First-principles data

K₂VI₅ (space group C2) / r2SCAN+U+rVV10 / sizes of spin moments (with spin-orbit coupling, V): 2.01 μB
La₂Pd₃Zn₄In (space group P4̄m2) / DFT-r2SCAN / permittivity at 633 nm (ε1): -7.8 / permittivity at 633 nm (ε2): 12
ZrTi₂Mn (space group Immm) / DFT-r2SCAN / field gradient Vzz (Zr): -6.77 ×10²¹ V/m² / field gradient's asymmetry (Zr): 0.28 / quadrupole coupling size (Zr): 28.8 MHz / highest NQR line (Zr): 8.51 MHz / field gradient Vzz (Ti): 3.11 ×10²¹ V/m² / field gradient's asymmetry (Ti): 0.04
SrAu10In (space group Pmmm) / DFT-r2SCAN / interband ε2 (0.5 eV): 99 / interband ε2 (0.75 eV): 64 / interband ε2 (1 eV): 37 / interband ε2 (1.25 eV): 23 / interband ε2 (1.5 eV): 16 / interband ε2 (2 eV): 13
C18H24Au2Cl2N8P2 (space group P-1) / r2SCAN+rVV10 / elastic constant (C45): 0.7 GPa / elastic constant (C46): 0.2 GPa / elastic constant (C56): 1.8 GPa
YAg₂Al₂ (space group I4/mmm) / DFT-r2SCAN / absorption of a small sphere in water (400 to 700 nm): 20 μm²/μm³ / absorption of a small sphere in water (700 to 1350 nm): 5.8 μm²/μm³
Gd₄O₄Se₃ (space group Amm2) / DFT-r2SCAN / volume: 18.7 Å³ per atom
C₆H₁₂N₂O₅S (space group P1̄) / DFT-HSE06 / calculated least direct gap: 4.43 eV / calculated band gap with spin-orbit coupling: 4.43 eV
AgZn₂Ga (space group Imm2) / DFT-r2SCAN / absorption of a small sphere in water (400 to 700 nm): 6.7 μm²/μm³ / absorption of a small sphere in water (700 to 1350 nm): 1.9 μm²/μm³
MgAu₇Al₂ (space group I4/mmm) / DFT-r2SCAN / absorption of a small sphere in water (400 to 700 nm): 16 μm²/μm³ / absorption of a small sphere in water (700 to 1350 nm): 1.7 μm²/μm³
Fr₄Rb₃F₈ (space group C2/m) / DFT-r2SCAN / resistivity times mean free path along worst axis: 473 ×10⁻¹⁶ Ω m² / spin polarisation of current: -89 %
BaZnBe2O4 (space group P-62c) / DFT-r2SCAN / mean Bader charge (Ba): 1.56 e / mean Bader charge (Zn): 1.18 e / mean Bader charge (Be): 1.76 e / mean Bader charge (O): -1.57 e